At the r2SCAN+rVV10 level, Nb3MoTe8 (space group Pm) shows a n(Te 5p) per atom summed over filled states of 4.1 and a mean energy of the filled tellurium 5p states measured from the Fermi level of -2.86 eV.
At the r²SCAN level, ScZrAuIn (space group P4mm) shows a n(In 5s) per atom summed over filled states of 1.1, a mean energy of the filled indium 5s states measured from the Fermi level of -6.01 eV, a n(In 5p) per atom summed over filled states of 2.4 and a mean energy of the filled indium 5p states measured from the Fermi level of -2.66 eV.
At the r²SCAN level, WCr₃ (space group Fm3̄m) shows a n(W 5d) per atom summed over filled states of 5.0, a mean energy of the filled tungsten 5d states measured from the Fermi level of -2.79 eV, a n(Cr 3d) per atom summed over filled states of 5.0 and a mean energy of the filled chromium 3d states measured from the Fermi level of -2.43 eV.
At the r²SCAN level, Sc₅Rh₂Pt (space group I4/mcm) shows a n(Sc 3d) per atom summed over filled states of 1.7, a mean energy of the filled scandium 3d states measured from the Fermi level of -2.09 eV, a n(Rh 4d) per atom summed over filled states of 8.5, a mean energy of the filled rhodium 4d states measured from the Fermi level of -2.96 eV, a n(Pt 5d) per atom summed over filled states of 9.0 and a mean energy of the filled platinum 5d states measured from the Fermi level of -3.63 eV.